Simulation summary

TaNb15 (Cmmm), neutral Nb vacancy (site 5 of 7), 32-atom cell by hybrid DFT (HSE06) => density of states within about 0.4 eV of the Fermi energy 1.167 states/eV per atom